Calculated properties

Crystal  Symmetry  Functional  Density of states within about 0.2 eV of the Fermi level [states/eV per atom]
tetragonal ZnSr2Ba  I4/mmm  HSE06  0.872
hexagonal AuHf4N2S  P-6m2  HSE06  0.261